Simulation summary

When the Zr-O pair (Zr_Ga–Oᵢ) in β-Ga₂O₃ [#12] (charge state -1, at the Ga site coordinated by 6 O at 1.94–2.07 Å) is calculated with r2SCAN, the q_Bader(Ga) for one atom 2.9 Å from the defect center is 1.91 e, the average Bader charge of 2 O atoms 3.1 Å from the defect center (lower-valued of 2 types at that distance) is -1.33 e, the Bader charge of one O atom 3.1 Å from the defect center (higher value of the 2 types at that distance) is -1.27 e, the q_Bader(Ga) for one atom 3.5 Å from the defect center is 2.00 e, the average Bader charge of 2 O atoms 3.5 Å from the defect center is -1.31 e and the q_Bader(Ga) for one atom 3.9 Å from the defect center is 1.99 e.
We ran r2SCAN on the As-Be pair (As_N–Beᵢ) in wurtzite GaN [#186] (charge state +2) and found that its average Bader charge of 2 Ga atoms 1.9 Å from the defect center is 1.39 e, its average Bader charge of 2 N atoms 2.1 Å from the defect center is -1.84 e, its q_Bader(Ga) for one atom 2.5 Å from the defect center is 1.59 e, its average Bader charge of 2 N atoms 2.8 Å from the defect center is -1.60 e, its q_Bader(Ga) for one atom 2.9 Å from the defect center is 1.60 e and its q_Bader(N) for one atom 2.9 Å from the defect center is -1.84 e.